Computed values

| Crystal | Space group | Theory | Remark | top zone-centre optical mode [cm⁻¹] |
|---|---|---|---|---|
| InScAl2Sb4 | I-4 | GGA-PBEsol | without LO-TO splitting | 297 |